1. Al2AgNiRu in I4mm, tetragonal, under biaxial strain of +1.5% in the (001) plane: GGA-PBEsol phonon resistivity ρ_ph perpendicular to c at T = 300 K 10.66 micro-ohm cm, e-ph resistivity at 300 K (I ∥ c) 14.05 micro-ohm cm, EPC constant λ 0.224, electronic MFP λ_e (T = 300 K) 10.97 nm
2. Al5AgY3 in P-62m, hexagonal: r2SCAN meta-GGA phonon resistivity ρ_ph perpendicular to c at T = 300 K 35.76 micro-ohm cm, e-ph resistivity at 300 K (I ∥ c) 38.90 micro-ohm cm, EPC constant λ 0.314, electronic MFP λ_e (T = 300 K) 7.369 nm